Computed values

Formula; Symmetry; System; Theory; Remark; Principal component of A(¹⁷O) with the smallest absolute value [MHz]; Intermediate-magnitude principal value of the ¹⁷O hyperfine tensor [MHz]; Oxygen-17 hyperfine interaction tensor eigenvalue farthest from zero [MHz]; Core-polarization contribution to the ¹⁷O isotropic hyperfine coupling constant [MHz]
α-quartz SiO2; P3221; substitutional copper on the silicon site, charge -2, spin 1/2, about C2 symmetry, nucleus: O with 1 Si at 1.55 Å and 1 Cu at 1.87 Å, 1.87 Å from the atom with the most spin, mean of 2 alike; HSE06 hybrid DFT; -; -12.7; -13.7; -38.1; 5.96
α-Al2O3; -; hydrogen-silicon pair (H_i–Si_Al), charge +1, spin 1/2, about C1 symmetry, nucleus: O with 4 Al at 1.86 to 1.99 Å and 1 H at 2.02 Å, 2.02 Å from the atom with the most spin; HSE06 hybrid DFT; this charge is never the stable one; -32.4; -32.5; -63.8; 7.81
monoclinic HfO2; -; oxygen-silicon pair (O_i–Si_Hf), charge +1, spin 1/2, about C1 symmetry, nucleus: O with 4 Hf at 2.12 to 2.24 Å, 3.58 Å from the atom with the most spin; HSE06 hybrid DFT; -; -1.59; -1.64; -11.1; 2.46
wurtzite ZnO; P63mc; Ni on Zn's site, charge +1, spin 3/2, about C3v symmetry, nucleus: O with 4 Zn at 1.96 to 2.00 Å, 3.22 Å from the atom with the most spin; HSE06 hybrid DFT; -; 0.55; 1.06; 1.06; -0.10
InGaZnO4; P2/m; nitrogen-fluorine pair (N_O–F_O), Ga and Zn ordered in rows, charge +1, spin 1/2, on the O site with 2 Ga and 2 Zn at a mean 2.03 Å and the O site with 3 In and 1 Zn at a mean 2.12 Å, about Cs symmetry, nucleus: O with 1 Ga at 1.96 Å and 3 In at 2.19 to 2.24 Å, 2.81 Å from the atom with the most spin, mean of 2 alike; HSE06 hybrid DFT; -; -3.07; -3.24; -16.9; 3.55